Mn2FeCoO4 in I-4, no. 82 by DFT-HSE06 (remark: not the ground state) => magnetic moment 2.1 μB/atom
VNi5As in P4/mmm by PET-OMat-S (machine-learned potential) => elastic stiffness constant C44 84.42 GPa, νH 0.323, longitudinal wave velocity of the polycrystalline aggregate 5.648 km/s, vt (polycrystal) 2.891 km/s, Debye temperature from elastic constants 418.4 K
triclinic copper(II) tungstate, uniaxial [001] strain of +3% by DFT-PBEsol => DOS within ~0.4 eV of EF 0.350 states/eV per atom, E_strain 1.821 meV per atom, stress along the uniaxial loading direction (positive for tension) 2.011 GPa
Pb3CdSe4 in P4/mmm, no. 123 by MS2 => DOS within ~0.2 eV of EF 0.014 states/eV per atom
NaLiCuF6 in P-31m, no. 162 by N12 (remark: doubtful: it includes the strain energy of another functional's geometry) => enthalpy of formation -1.7 eV per atom
Cd2HfZrN4 in Cmmm by DFT-PBEsol => DOS within ~0.4 eV of EF 0.234 states/eV per atom, energy difference ΔE with respect to the P2/m ordered configuration 188.5 meV per atom
Mg6SnO8 in Fm-3m, +0.75% biaxial strain in the (001) plane by DFT-HSE06 (remark: doubtful) => hole effective mass (harmonic mean over directions) 1.563 m₀
SnTe3 in P4/mmm by LDA (VWN) (remark: doubtful) => DOS within ~0.2 eV of EF 0.528 states/eV per atom, avg. Fermi velocity vF 9.113 10⁵ m/s
MnRhCoSi in F-43m, no. 216, ε_biax = -2% in the (001) plane by DFT-r2SCAN => DOS within ~0.2 eV of EF 0.236 states/eV per atom, avg. Fermi velocity vF 6.663 10⁵ m/s, degree of spin polarisation around EF 95.58 %, maximum site-projected spin moment 3.512 Bohr magnetons, M_orb for the most magnetic atomic species 0.016 Bohr magnetons, E_strain 9.045 meV per atom
Mn5Pt4Au in P4/mmm, no. 123 by DFT (LDA) (remark: not the ground state) => magnetic moment 2.1 μB/atom
NbSTe in Cm, no. 8 by rVV10 => V/N 24 Å3/atom
YIn2As3 in I4/mmm by SevenNet-l3i5 (machine-learned potential) (remark: without LO-TO splitting) => maximum zone-center phonon frequency (no LO-TO splitting) 162 cm⁻¹
MoCr2Ge in Ama2 by MACE-MPA-0 (machine-learned potential) => bulk modulus 209 GPa
Ti3GaVSe8 in R3m, no. 160 by PET-OMat-S (machine-learned potential) => bulk modulus 48 GPa
Ba2MnSeO6 in P4/mmm, no. 123 by DFT-PBEsol (remark: not the ground state) => DOS within ~0.2 eV of EF 0.115 states/eV per atom, degree of spin polarisation around EF 59.63 %, maximum site-projected spin moment 2.741 Bohr magnetons
Rb2KCu3P2 in R-3m, no. 166 by vdW-DF3-opt2 => V/N 24 Å3/atom